First-principles data

We ran HSE06 + one-dimensional multiphonon theory on a complex of a magnesium-on-silicon substitution and a boron-on-silicon substitution (Mg_Si–B_Si) in 4H-SiC (No. 186) (on the quasi-cubic site of Si and the quasi-cubic site of Si, net spin 2 μB at charge +1 and 3 μB at charge 0) (remark: the spin is unsure; a lower electronic state was found; from an extrapolated curve; other routes probably dominate; such values missed their lab check badly, and real capture can be far faster) and found that its direct multiphonon-emission cross section for conduction-band electron capture at room temperature, q = +1 is 1.2e-15 cm², its direct multiphonon-emission cross section for conduction-band electron capture at 150 K, q = +1 is 1.4e-15 cm², its direct multiphonon-emission cross section for conduction-band electron capture at 450 K, q = +1 is 1.2e-15 cm², its nonradiative electron capture coefficient at room temperature, direct multiphonon emission, for a center initially in charge state +1 is 2.3e-08 cm³/s and its activation energy of the electron capture cross-section near 300 K, charge state +1 is 0.00 eV. When an O vacancy near the interface of monoclinic ZrO2(001) on amorphous SiO2 (0.6 Å into the amorphous SiO2 from interface 2, at a site bonded to 1 Si + 1 Zr) is calculated with HISS (remark: one site in one model; not converged with the cell's size; the same calculation in HSE06 missed its lab check), the thermodynamic transition level ε(+2/0) referenced to the valence band maximum of monoclinic ZrO₂ is 4.35 eV. We ran rev-vdW-DF2 + harmonic transition-state theory on N diffusing outward at the Ru(10-11) surface (the most weakly bound atom of an adsorbed layer of 10.6 N atoms/nm² (7 per cell), with the others left on the surface, from its most stable site up to 2.15 Å deep to that on the surface) (remark: not checked against measurements; the highest saddle may be that of a move along the surface) and found that its log10 of the rate coefficient in 1/s at 200 °C is 0.7, its log10 of the rate coefficient in 1/s at 300 °C is 2.9 and its log10 of the rate coefficient in 1/s at 400 °C is 4.4. When InMe3 adsorbed on AlN(10-10), with one F on each top Al and one H on each top N (coverage 1.08 per nm², intact) is calculated with RPBE-D3//r2SCAN+rVV10 (remark: not checked against measurements), the E_ads (negative for stable adsorption) is -0.61 eV. When the reaction O-H* + AlMe2(OiPr) → O-AlMe(OiPr)* + CH4 (first ligand exchange) on hydroxylated wurtzite ZnO (10-10) with terminal OH, bridging OH and H₂O densities of 3.0, 3.0 and 3.0 nm⁻² respectively (1.34 nm² cell) is calculated with rev-vdW-DF2//r2SCAN+rVV10 (remark: r2SCAN+rVV10 missed its lab check on barriers), the activation barrier from the adsorbed state is 0.76 eV, the ΔE‡ measured from the infinitely separated reactants is -1.07 eV and the reverse reaction barrier relative to the adsorbed product state is 0.85 eV. We ran HISS on a complex of aluminum at a substitutional site and aluminum at a substitutional site (Al_Ge–Al_Ge) in Ge (net spin 1 μB at charge -1 and 0 μB at charge -2) (remark: the pair isn't bound at some charges; such values missed their lab check) and found that its Franck–Condon energy EFC in final charge state -1, from the ground-state geometry of initial charge state -2 is 0.18 eV, its Huang–Rhys factor on the q = -1 potential energy surface, starting from the q = -2 structure is 9.3, its ħΩ (charge -1, -1/-2 configuration coordinate) is 20 meV, its Franck–Condon energy EFC in final charge state -2, from the ground-state geometry of initial charge state -1 is 0.22 eV, its Huang–Rhys factor on the q = -2 potential energy surface, starting from the q = -1 structure is 9.3 and its ħΩ (charge -2, -1/-2 configuration coordinate) is 24 meV. When the reaction O-Zr(NMe2)3* + O → O-Zr(NMe2)2(NMeCH2)* + OH (hydrogen abstraction by a radical; following O-H* + Zr(NMe2)4 → O-Zr(NMe2)3* + HNMe2; the grafted Zr is bonded to two O of the surface) on hydroxylated m-ZrO₂(-111) surface with 4.5 nm⁻² of bridging OH (1.33 nm² cell) is calculated with RPBE//r2SCAN+rVV10 (remark: not checked against measurements), the E_rxn (non-interacting reactants to non-interacting products) is -0.89 eV. We ran r2SCAN molecular dynamics on a PKA on the In sublattice of InP (No. 216) (bonded to 4 P, 144-atom cell at 0 K, kicked along [0.27 -0.77 1], 48° from pointing at a bonded neighbour, on a line that passes 1.0 Å from the In atom 4.0 Å ahead, one trajectory after a recoil of 15.7 eV) and found that its recoil atom displacement after 837.73 fs is 4.75 Å. When the reaction cyclo[C(CH2CH3)(O)CHCHCHCH]* + O* → cyclo[C(CH2CH3)(O)CHCCHCH]* + OH* on Ir(100) is calculated with optB88-vdW//rev-vdW-DF2 (remark: the same calculation in rev-vdW-DF2 missed its lab check; the barrier may be too low, as DFT didn't follow the whole path), the Ea relative to separately adsorbed reactants is 1.33 eV. We ran r²SCAN on a Ga atom (bonded to 4 O; 3.34 Å from the defect) at an O vacancy (charge +2; the missing O was bonded to 4 Zn; nearest metals Zn at 2.2 Å, Zn at 2.5 Å, Zn at 2.6 Å, Ga at 3.3 Å and Ga at 3.6 Å) in amorphous In-Ga-Zn-O (In:Ga:Zn = 1:1:2) (remark: such values missed their lab check; a learned potential made the glass) and found that its C_Q(⁷¹Ga) is 18.7 MHz and its η (EFG) is 0.60. We ran HSE06 on a complex of a titanium-on-hafnium substitution and a magnesium-on-hafnium substitution (Ti_Hf–Mg_Hf) in m-HfO₂ (in its lowest form at each charge) (remark: the pair may not be bound; the supercell may bias an open shell's anisotropy; not checked against measurements) and found that its sensitivity of the defect formation energy to biaxial tensile strain in the (001) plane, charge state -3, electron chemical potential at the VBM is -72 meV/% and its dE_f/dε (uniaxial stress ∥ [100], tensile ε > 0, q = -3, EF = E_VBM) is -120 meV/%. We ran LC-ωPBE-D3(BJ)/SMD//B3LYP-D4 on the aqueous cleavage of the Al-O bond of [Al(OH)3-OSi(OH)3]⁻ (a cluster model of a silicate of Al) by H2O2 (keeping its O-O bond) (3 further explicit waters, etchant at 1 mol/L, a path on which the metal first binds the new group) (remark: this method missed its lab check; the change with temperature is unreliable; the metal has fewer neighbors than in many solids, so may react far more easily than its film; the metal may hold too few waters; ωB97M-V's barriers on metals are below measured ones; forms with a further bridge, which can be much lower, were left out) and found that its log10 of the pseudo-first-order Eyring rate constant per bond in s⁻¹ at 80 °C and 1 mol/L etchant is 0.4.